Calculated properties

With DFT-r2SCAN, we obtain for La2Cu4AuGe3 [P-4m2] an avg. Bader charge (La) of 1.58 e, an avg. Bader charge (Cu) of -0.19 e, an avg. Bader charge (Au) of -0.75 e and an avg. Bader charge (Ge) of -0.55 e.
With r²SCAN+rVV10, we obtain for SiTe2 [P2_1/c] a single-crystal elastic constant C11 of 25.8 GPa, a single-crystal elastic constant C12 of 10.2 GPa, a single-crystal elastic constant C13 of 0.5 GPa, a single-crystal elastic constant C22 of 19.3 GPa, a single-crystal elastic constant C23 of 11.2 GPa and a single-crystal elastic constant C33 of 40.3 GPa.
With DFT-r2SCAN, we obtain for HfZrTa2Sn2 [I4mm] a density of states at the Fermi level of 0.44 per eV per atom.
Calculations on URh2Ge2 [I4/mmm] with DFT-r2SCAN yield a real permittivity ε′ at 633 nm of -0.06 and an Im(ε) at 633 nm of 17.
Calculations on ErYCu2O2S2 [P4mm] with DFT-r2SCAN (remark: 4f levels left out) yield a calculated band gap of 1.90 eV.
Calculations on LiZrPdGa [F-43m] with DFT-r2SCAN yield a density of states effective mass for electrons of 3.1 m_e, a conduction-band effective DOS at 300 K of 1.4e+20 per cm³, an energy separation between the two lowest conduction bands of 0.95 eV, an effective mass (holes) of 0.72 m_e, a m*_DOS,h of 3.9 m_e and an effective density of states in the valence band at 300 K of 1.9e+20 per cm³.
Calculations on Ti6NiRh5 [Immm] with DFT-r2SCAN yield an avg. Bader charge (Ti) of 1.40 e, an avg. Bader charge (Ni) of -0.96 e and an avg. Bader charge (Rh) of -1.49 e.
Calculations on MgPd12Ag3 [P4/mmm] with DFT-r2SCAN yield a partial DOS of Pd 4d states at EF per eV and Pd atom of 1.25 and a partial DOS of Ag 4d states at EF per eV and Ag atom of 0.080.
With DFT-HSE06, we obtain for Rb2SbClF6 [C2/m] a calculated band gap of 3.85 eV.
With DFT-r2SCAN, we obtain for Mg4NiAg2 [R-3m] a mean Bader atomic volume of magnesium of 7.1 Å³, a mean Bader atomic volume of nickel of 24.3 Å³ and a mean Bader atomic volume of silver of 38.5 Å³.
With DFT-r2SCAN, we obtain for Zr6TaIr5 [Cmmm] a partial DOS of Zr 4d states at EF per eV and Zr atom of 0.40, a partial DOS of Ta 5d states at EF per eV and Ta atom of 0.54 and a partial DOS of Ir 5d states at EF per eV and Ir atom of 0.48.
With DFT-r2SCAN, we obtain for Fe2Rh5Ir [I4/mmm] a volume of 13.5 Å³ per atom.
Calculations on TlMnAlF6 [Imma] with r²SCAN+U yield an energy above the ground-state hull of 0.0 meV atom⁻¹, a D_calc of 5.07 g/cm³ and an E_form (SOC) of -3.148 eV per atom.
With DFT-r2SCAN, we obtain for FeCoIrGa [F-43m] a net magnetization of 1.25 Bohr magnetons per atom.
With DFT-r2SCAN, we obtain for BaMg9Zn2 [I41/amd] a Vzz at the Ba nucleus of -2.37 ×10²¹ V/m², an electric field gradient asymmetry η at the barium nucleus of 0.00, a magnitude of CQ(Ba) of 13.5 MHz, a highest ν_NQR(Ba) of 6.75 MHz, a Vzz at the Zn nucleus of -2.20 ×10²¹ V/m² and an electric field gradient asymmetry η at the zinc nucleus of 0.89.
With DFT-r2SCAN, we obtain for La5CoGe2 [Pbam] a La–Co nearest-neighbor distance of 2.53 Å and a La–Ge nearest-neighbor distance of 3.18 Å.